Calculated properties

With DFT-r2SCAN, we obtain for zinc blende GaN with Mg on 16.7% of the cation sites and Nb on 8.33% of the cation sites (stress-free, one quasi-random Ga36Mg8Nb4N48 cell) (remark: the same calculation in HSE06 missed its lab check) a calculated energy gap (counting any defect levels) of 1.05 eV.

Calculations on Mg-doped wurtzite Al$_{0.67}$Sc$_{0.33}$N with 12.5% cation substitution and compensating N vacancies on 4.17% of N sites (stress-free, one quasi-random Al26Sc16Mg6N46 cell, lowest unconstrained path found for polarization reversal in 48 formula units) with HSE06 on r2SCAN+rVV10 geometries yield a calculated energy gap (at the transition state) of 1.67 eV.

Calculations on wurtzite-structure AlN containing 16.7 at.% lithium and 16.7 at.% vanadium relative to total cations (stress-free, one quasi-random Al32Li8V8N48 cell) with DFT-HSE06 (remark: this method missed its lab check; only r2SCAN+rVV10 found the lowest electronic state) yield a calculated energy gap (counting any defect levels) of 0.66 eV.

With HSE06 on r2SCAN+rVV10 geometries, we obtain for wurtzite AlN with Sc on 41.7% of the cation sites, with the dopants filling adjacent basal planes in turn (stress-free, Al28Sc20N48 cell, uniform polarization reversal through the layered hexagonal structure) a calculated energy gap (at the transition state) of 3.69 eV.

With HSE06 on r2SCAN+rVV10 geometries, we obtain for wurtzite AlN with Ca on 16.7% of the cation sites and Si on 16.7% of the cation sites ((0001) film at 0% biaxial strain, one quasi-random Al32Ca8Si8N48 cell) (remark: this method missed its lab check) a calculated energy gap (counting any defect levels) of 3.67 eV.

Calculations on P42/nmc tetragonal Hf$_{0.5}$Zr$_{0.5}$O$_2$, Ca on 3.12% of cation sites, compensating O vacancies on 1.56% of O sites (clamped to the polar phase's (111) plane at +2% biaxial strain, in its own lowest orientation, one quasi-random Zr16Hf15CaO63 cell) with DFT-r2SCAN (remark: not checked against measurements; the tetragonal cell is distorted, and is tetragonal only on average) yield a calculated energy gap (counting any defect levels) of 4.45 eV.

Calculations on monoclinic (P21/c) HfO2 (clamped to the polar phase's (001) plane at +3% biaxial strain, in its own lowest orientation) with DFT-r2SCAN (remark: not checked against measurements) yield a calculated energy gap of 4.62 eV.

Calculations on Ca-substituted polar orthorhombic HfO$_2$ with Ca on 3.12% of cation sites and 1.56% of the O sites vacant to compensate it ((111) film at -3% biaxial strain, one quasi-random Hf31CaO63 cell, uniform polarization reversal with oxygen crossing the cation planes, through Pbcm) with HSE06 on r2SCAN+rVV10 geometries yield a calculated energy gap (at the transition state) of 4.90 eV.